| Crystal | Symmetry | Theory | Result |
|---|---|---|---|
| K2Nb4O11 | R3c | DFT (r2SCAN) | calculated density 4.91 g/cm³; formation energy with respect to competing phases -8 meV/atom; cohesive energy per atom 6.29 eV atom⁻¹ |
| BaGe4Si2 | Cmcm | r2SCAN+rVV10 | current spin polarisation (positive for majority spin) 0.0 %; vF (rms) 8.23 10⁵ m/s; smallest principal value of the plasma frequency tensor 1.72 eV; product of bulk resistivity and electron mean free path 20.8 10⁻¹⁶ Ω m²; ρλ figure of merit along the optimum axis 8.2 10⁻¹⁶ Ω m²; highest ρλ among the transport axes 89.0 10⁻¹⁶ Ω m² |
| AgAuH₂S₂ | Cmme | r2SCAN+D4 | net magnetization 0.0 Bohr magnetons per atom |
| Li10AuN3 | Pmmm | r2SCAN+rVV10 | E_form -0.4 eV atom⁻¹ |